Calculated properties

According to LAK on r2SCAN geometries, an O atom (bonded to 3 Ga at 1.84 to 1.96 Å) in amorphous InGaZnO4 of low density (4.75 g/cm³) (defect-free, quenched sample 6) (remark: such values missed their lab check; a learned potential made the glass) has an oxygen-17 quadrupolar coupling C_Q of 4.84 MHz.